First-principles data

Compound	Symmetry	Case	Theory	Remark	Result
Pt2Si3C3Sn2	R3m	-	rev-vdW-DF2	-	electronic density of states near the Fermi level (within about 0.2 eV) 0.214 states/eV per atom
TiPtTe4	P2/m	-	DFT-PBE	-	electronic density of states near the Fermi level (within about 0.2 eV) 0.587 states/eV per atom; highest spin moment of any atom 0.000 μ_B
D022 VAl$_{3}$	-	-	PW91	-	electronic density of states near the Fermi level (within about 0.2 eV) 0.205 states/eV per atom; mean Fermi speed 2.126 10⁵ m/s
AuGaO2	P63/mmc	-	DFT-PBEsol	doubtful	electronic density of states near the Fermi level (within about 0.2 eV) 0.038 states/eV per atom
cubic perovskite LaNiO$_{3}$	-	at 2 gigapascals	DFT-PBEsol	-	electronic density of states near the Fermi level (within about 0.2 eV) 0.300 states/eV per atom
TiAl$_{2}$	#63	-	DFT-PBE	-	electronic density of states near the Fermi level (within about 0.2 eV) 0.717 states/eV per atom
TiPtAl2	Pmn21	-	DFT-PBE	-	electronic density of states near the Fermi level (within about 0.2 eV) 0.670 states/eV per atom
PbCdSSe	#123	-	DFT-r2SCAN	-	electronic density of states near the Fermi level (within about 0.2 eV) 0.110 states/eV per atom
Mn$_{3}$InC	#221	-	revPBE	-	electronic density of states near the Fermi level (within about 0.2 eV) 1.057 states/eV per atom; spin polarization near the Fermi level -54.42 %; highest spin moment of any atom 2.168 μ_B
WMoN$_{2}$	#25	[010], [100] shear strain component = +4.5%	DFT-PBEsol	-	electronic density of states near the Fermi level (within about 0.2 eV) 0.521 states/eV per atom; mean Fermi speed 5.362 10⁵ m/s; strain energy per atom 8.512 meV/atom; stress in shear 5.774 GPa
Na$_{6}$CSe	#166	-	AM05	-	electronic density of states near the Fermi level (within about 0.2 eV) 0.464 states/eV per atom
Au3In2	C2/m	on the lattice of Au3Cd2	r2SCAN+rVV10	-	electronic density of states near the Fermi level (within about 0.2 eV) 0.356 states/eV per atom
BaVSe3	P63/mmc	no spin	DFT (LDA)	-	electronic density of states near the Fermi level (within about 0.2 eV) 0.920 states/eV per atom; energy relative to the ferromagnetically initialized configuration 26.75 meV per V atom
Ru2Cl3Br3	Amm2	+2.4% biaxial strain in the (001) plane	r2SCAN+rVV10	-	electronic density of states near the Fermi level (within about 0.2 eV) 0.778 states/eV per atom
TiTaCN	#160	-	PW91	-	electronic density of states near the Fermi level (within about 0.2 eV) 0.344 states/eV per atom; mean Fermi speed 6.489 10⁵ m/s
NiAuSn$_{8}$	#21	+2% biaxial strain parallel to (001), zero out-of-plane strain	DFT (LDA)	-	electronic density of states near the Fermi level (within about 0.2 eV) 0.419 states/eV per atom; average in-plane stress (tensile positive) 2.917 GPa
TiGa	#129	at the lattice parameters of TiAl	WC	-	electronic density of states near the Fermi level (within about 0.2 eV) 0.926 states/eV per atom; mean Fermi speed 2.692 10⁵ m/s
ScNbH2	Pmmm	+3.6% biaxial strain in the (100) plane	DFT-r2SCAN	-	electronic density of states near the Fermi level (within about 0.2 eV) 0.387 states/eV per atom
B2 CoAl	-	-	DFT-r2SCAN	-	electronic density of states near the Fermi level (within about 0.2 eV) 0.372 states/eV per atom; mean Fermi speed 3.383 10⁵ m/s
B2 RuTa	Pm-3m	-	BLYP	-	electronic density of states near the Fermi level (within about 0.2 eV) 1.655 states/eV per atom; mean Fermi speed 3.206 10⁵ m/s
YPbNI$_{2}$	#187	-	revTPSS	doubtful	electronic density of states near the Fermi level (within about 0.2 eV) 0.251 states/eV per atom
LaPd$_{2}$Sb$_{2}$	#129	-	DFT-r2SCAN	-	electronic density of states near the Fermi level (within about 0.2 eV) 0.347 states/eV per atom
MnSnNP	P3m1	-1% uniaxial strain along [1-100]	DFT-PBEsol	-	electronic density of states near the Fermi level (within about 0.2 eV) 0.509 states/eV per atom; mean Fermi speed 3.078 10⁵ m/s; spin polarization near the Fermi level -25.03 %; highest spin moment of any atom 1.977 μ_B; strain energy per atom 0.493 meV/atom; uniaxial stress σ (positive in tension) -0.992 GPa
MoVN2	P4/mmm	-	WC	doubtful	electronic density of states near the Fermi level (within about 0.2 eV) 0.756 states/eV per atom
PbCuPF	#123	-	DFT-PBEsol	-	electronic density of states near the Fermi level (within about 0.2 eV) 0.185 states/eV per atom; mean Fermi speed 10.93 10⁵ m/s; Voigt–Reuss–Hill shear modulus 31.41 GPa; Hill Young's modulus E$_{H}$ 81.63 GPa; elastic modulus C$_{11}$ 82.22 GPa; elastic modulus C$_{12}$ 42.47 GPa
CdSn3O4	Pm-3m	-	revPBE	-	electronic density of states near the Fermi level (within about 0.2 eV) 0.093 states/eV per atom
InGaPSb	P3m1	on the lattice of InGaAsSb	MS2	-	electronic density of states near the Fermi level (within about 0.2 eV) 0.125 states/eV per atom
Hf$_{3}$Mn	#123	-	DFT-PBEsol	-	electronic density of states near the Fermi level (within about 0.2 eV) 1.296 states/eV per atom; mean Fermi speed 2.857 10⁵ m/s
Pd3PtGe2Si2	Pm	on the lattice of Pd3NiGe2Si2	DFT-PBE	-	electronic density of states near the Fermi level (within about 0.2 eV) 0.294 states/eV per atom
HgZnSe$_{2}$	#12	-	DFT (LDA)	-	electronic density of states near the Fermi level (within about 0.2 eV) 0.406 states/eV per atom
Ca$_{3}$TiCAs$_{2}$	#187	at 2 gigapascals	DFT-PBE	not the ground state	electronic density of states near the Fermi level (within about 0.2 eV) 0.556 states/eV per atom; spin polarization near the Fermi level 7.23 %; highest spin moment of any atom 0.543 μ_B
HfTaSi2	R-3m	+2% uniaxial strain along [11-20], other dimensions held	LDA (VWN)	-	electronic density of states near the Fermi level (within about 0.2 eV) 0.560 states/eV per atom; mean Fermi speed 4.631 10⁵ m/s